LAK on r2SCAN geometries run on amorphous InGaZnO4 (cooled at 270 K/ps), Ga atom (bonded to 4 O; 3.80 Å from the defect) at an O vacancy (charge 0; the missing O was bonded to 2 In, 1 Ga and 1 Zn; nearest metals Ga at 1.6 Å, In at 1.9 Å, Zn at 2.0 Å, In at 2.3 Å and In at 3.6 Å) (remark: such values missed their lab check; a learned potential made the glass) finished: ⁷¹Ga quadrupolar coupling constant C_Q = 12.3 MHz